{"compound": "BC2V3", "space_group": "C2", "system": "no spin", "method": "r²SCAN", "density [g/cm³]": 5.57, "cohesive energy [eV/atom]": 6.57, "states at Fermi level [per eV per atom]": 0.493}
{"compound": "Zn2NI", "space_group": "Pnma", "method": "G0W0@r2SCAN, before the exciton", "calculated band gap by G0W0, before the exciton [eV]": 3.37}
{"compound": "S2Sc3Si", "space_group": "Immm", "method": "r²SCAN", "energy of formation [eV/atom]": -1.70}
{"compound": "CaFeO4V", "space_group": "P21/c", "method": "r2SCAN+U", "density [g/cm³]": 4.70}